Simulation summary

Ni2Cu [I4/mmm, #139], (100) surface plane, 3.7 Å thick layer | GGA-PBEsol | surface energy σ: 2.40 J m⁻²
PtPd2Hg [C2/m, #12], (010) surface plane, 5.8 Å thick layer | GGA-PBE | surface energy σ: 1.26 J m⁻²
Nb2CoCuSn2 [P3m1, #156], (11-20) surface plane, 4.3 Å thick layer | GGA-PBEsol | surface energy σ: 1.45 J m⁻²
PdAu [R-3m, #166], (11-20) surface plane, 9.9 Å thick layer | GGA-PBE (remark: doubtful: it includes the strain energy of another functional's geometry) | surface energy σ: 1.26 J m⁻²
lithium calcium germanate [I-42m, #121], (100) surface plane, 10.3 Å thick layer | MACE-MPA-0 (machine-learned potential) | surface energy σ: 0.96 J m⁻²
LaNi2B2C [I4/mmm], (100) surface, 7.5 Å film | GGA-PBEsol | surface energy σ: 1.91 J m⁻²
rutile germanium(IV) oxide [P4_2/mnm, #136], (100) surface plane, 8.8 Å thick layer | GGA-PBE (remark: doubtful: it includes the strain energy of another functional's geometry) | surface energy σ: 0.76 J m⁻²
InGaAsSb [R3m], (11-20) surface, 4.4 Å film | PET-OMAD-S (machine-learned potential) | surface energy σ: 0.36 J m⁻²
corundum-type diindium trioxide [R-3c, #167], (0001) surface plane, 7.3 Å thick layer | r²SCAN (remark: doubtful: it includes the strain energy of another functional's geometry) | surface energy σ: 1.31 J m⁻²
NiCu4 [C2/m, #12], (001) surface plane, 16.3 Å thick layer | GGA-PBE | surface energy σ: 1.55 J m⁻²
CV2 [P-3m1, #164], (11-20) surface plane, 7.2 Å thick layer | GGA-PBEsol | surface energy σ: 3.64 J m⁻²
Nb2AsP [Imm2, #44], (010) surface plane, 5.1 Å thick layer | PET-OMat-S (machine-learned potential) | surface energy σ: 2.36 J m⁻²
NaAgO [F-43m, #216], (110) surface plane, 8.1 Å thick layer | PBE+D3(BJ) (remark: doubtful: it includes the strain energy of another functional's geometry) | surface energy σ: 0.52 J m⁻²
CoCu2 [P-3m1, #164], (0001) surface plane, 6.3 Å thick layer | WC (remark: doubtful: it includes the strain energy of another functional's geometry) | surface energy σ: 1.76 J m⁻²
B20 AuBe, (001) surface plane, 11.6 Å thick layer | RPBE (remark: doubtful: it includes the strain energy of another functional's geometry) | surface energy σ: 1.13 J m⁻²
orthorhombic BaI2 [Pnma], (001) surface, 16.3 Å film | rSCAN (remark: doubtful: it includes the strain energy of another functional's geometry) | surface energy σ: 0.16 J m⁻²
NiAgCu4 [Cm, #8], (010) surface plane, 3.7 Å thick layer | EAM (force field) | surface energy σ: 1.52 J m⁻²
dizirconium silicide [I4/mcm, #140], (101) surface plane, 8.2 Å thick layer | GGA-PBE (remark: doubtful: it includes the strain energy of another functional's geometry) | surface energy σ: 2.08 J m⁻²
AgPdAl2 [Fm-3m, #225], (110) surface plane, 6.6 Å thick layer | EAM (force field) | surface energy σ: 1.05 J m⁻²
SrCa2F6 [Immm, #71], (110) surface plane, 9.8 Å thick layer | PET-MAD-S 1.6+D3(BJ) (machine-learned potential) | surface energy σ: 0.56 J m⁻²
stishovite (silicon(IV) oxide), (100) surface plane, 12.6 Å thick layer | GGA-PBE (remark: doubtful: it includes the strain energy of another functional's geometry) | surface energy σ: 0.97 J m⁻² [experiment: SiO2 (amorphous, fused silica): mean surface energy 0.3 J/m² (approximate, solid-vapour)]
SnSiC2 [P63mc], (10-10) surface, 8.7 Å film | MACE-MPA-0+D3(BJ) (machine-learned potential) | surface energy σ: 1.41 J m⁻²
monteponite (cadmium monoxide), (001) surface plane, 7.1 Å thick layer | GGA-PBEsol | surface energy σ: 0.68 J m⁻² [experiment: CdO (Fm-3m): mean surface energy 0.5 J/m² (rough surface enthalpy from heat of dissolution of powder, heat of solution calorimetry)]
thorium orthogermanate [I4_1/a, #88], (001) surface plane, 11.5 Å thick layer | LDA (remark: doubtful: it includes the strain energy of another functional's geometry) | surface energy σ: 1.22 J m⁻²